First-principles data

nickel cluster (n = 4) on a monolayer MoTe2 support, most stable flat-lying geometry; r2SCAN+rVV10 (remark: an atom lies within the surface; the flat form isn't level); shortest Ni-Ni internuclear distance in the cluster 2.49 angstrom; nearest-neighbor distance to a surface Mo atom 2.28 angstrom; total Bader charge of the cluster -0.95 e; cluster net spin magnetic moment from Hirshfeld analysis 0.0 μB; E_adh, frozen free-cluster reference (positive = bound) 9.84 eV
Ni_5 on F-terminated TiN(111), F filling every site of the next N layer, most stable flat-lying geometry; r2SCAN+rVV10 (remark: an idealized termination; the flat form isn't level); shortest Ni-Ni internuclear distance in the cluster 2.21 angstrom; nearest-neighbor distance to a surface F atom 2.08 angstrom; total Bader charge of the cluster 0.40 e; cluster net spin magnetic moment from Hirshfeld analysis 5.7 μB; E_adh, frozen free-cluster reference (positive = bound) 1.01 eV